Simulation summary

| Compound | Symmetry | Case | Method | Result |
|---|---|---|---|---|
| Zn16PbGe7Si8As32 | P-4 | non-spin-polarized | r2SCANh | atomic volume 22 A^3/atom |
| CsNiPtGe2 | C2 | - | r²SCAN | D_calc 6.87 g cm⁻³; cohesive energy (E_coh) 4.05 eV/atom; density of states at the Fermi level 0.766 per eV per atom |
| RbNa2Pd3P2(0001) | R-3m | - | r²SCAN | adsorption energy of intact H2S (r²SCAN) -0.55 eV |
| Cu3TaO4 | C2/c | non-spin-polarized | r2SCAN+U+rVV10 | D_calc 7.56 g cm⁻³ |
| CoPt2Cu(0001) | R-3m | - | r²SCAN | specific surface energy 1.5 J/m2 |
| LaTa2O6 | C2/m | - | r2SCAN+rVV10 | net magnetic moment μ 0.0 Bohr magnetons per atom |
| Na2BiNbO6 | R3 | - | r²SCAN | net magnetic moment μ 0.0 Bohr magnetons per atom |
| Ba2Zr2Al7As | P-3m1 | - | PBEsol | bulk modulus B0 36 GPa |